Computed values

Compound & System & Method & Remark & Result \\
\hline
reaction MoCp(CO)* → Mo(CO)* + (Cp)* on Mo(110) & - & rev-vdW-DF2 & - & Mo–C distance in the transition state, breaking bond 3.12 Å; magnitude of the imaginary frequency at the transition state in the rigid-slab approximation 80 cm^-1; net charge on the adsorbate at the saddle point (Bader partitioning) -2.13 e; ZPVE correction to the forward barrier height 0.02 eV \\
dissociation of adsorbed HCO into adsorbed CH and O on O-precovered Ir(111) (7.8 O atoms per nm²) & 1.03 nm² surface supercell & rev-vdW-DF2 & - & C–O distance in the transition state, breaking bond 2.09 Å; magnitude of the imaginary frequency at the transition state in the rigid-slab approximation 468 cm^-1; net charge on the adsorbate at the saddle point (Bader partitioning) -0.71 e; ZPVE correction to the forward barrier height -0.08 eV \\
aqueous SiF$_3$-GeH$_3$ + F⁻ reaction (Si–Ge cleavage, SiGe cluster model) & 3 additional explicit water molecules, 1 M etchant, associative mechanism & ωB97M-V/SMD//B3LYP-D4 & this method missed its lab check; no saddle was found, so a constrained structure stands in for it; in ωB97M-V/SMD it lies below a neighboring minimum, so is no barrier from that side & Gibbs energy of activation Δ‡G for TS1 measured from the isolated reactants (formation of the Si-F bond, 25 °C) 30.7 kJ/mol \\
reaction SiBrI$_3$(g) + e⁻ → SiBrI$_2$⁻(g) + I(g) & - & PBE0-D3(BJ)//ωB97X-D3(BJ) & not checked against measurements & thermochemical threshold E$_{th}$(0 K) -0.26 eV \\